DFT results

| Formula | System | Theory | Remark | Result |
|---|---|---|---|---|
| O-deficient site (V_O) with added Se close to the a-Al₂O₃/a-InGaZnO₄ interface | d_int = 0.2 Å (in a-InGaZnO₄, from interface #1) | DFT-HSE06 | one site in one model; includes a wider rearrangement of the stack; not checked against measurements | binding energy (positive if bound) relative to a free Se atom (charge +1 before and after) 1.83 eV |
| O-deficient site (V_O) with added Se close to the a-SiO₂/a-InGaZnO₄ interface | d_int = 0.8 Å (in a-InGaZnO₄, from interface #1) | HISS | one site in one model; a lower structure may be missing; includes a wider rearrangement of the stack; not checked against measurements | binding energy (positive if bound) relative to a free Se atom (Fermi level at the VBM of amorphous InGaZnO4) 4.90 eV; binding energy (positive if bound) relative to a free Se atom (Fermi level at mid-gap of amorphous InGaZnO4) 1.45 eV |